First-principles data

Within WC, the (11-20) surface of CdGeN2 (P3m1) (8.2 Å film) (remark: doubtful: the gap is so narrow that the bands may be crossed or inverted) is found to have a theoretical lowest direct band-gap energy E_dir of 0.185 eV.
a (110)-oriented PtNi4Al5 surface (P4/mmm) (t_film = 4.1 Å) was studied in DFT-PBE (remark: doubtful: it includes the strain energy of another functional's geometry), where its surface energy per unit area equals 1.7 J m-2.
The Co_Ga defect (site 2 of 2) in defect chalcopyrite ZnGa2S4 (1/10 substitution) was studied in DFT-PBEsol, where its substitutional energy equals 2.4 eV.
a (100)-oriented alpha-WP2 surface (t_film = 7.4 Å) was studied in DFT-PBE, where its electronic density of states near the Fermi level (within about 0.2 eV) equals 0.538 states/eV per atom.